ωB97M-V//ωB97X-D3(BJ) gives the gas-phase dissociative ionization e⁻ + HfCl3(OMe) → HfCl2(OMe) + Cl⁺ + 2 e⁻ (remark: not checked against measurements) a thermochemical threshold energy at 0 K of 18.29 eV.